- Ti2CoAl3 (R-3m): DFT (PBEsol) wavenumber of the lowest-lying optical phonon at the Brillouin zone centre (negative if imaginary) 104.8 1/cm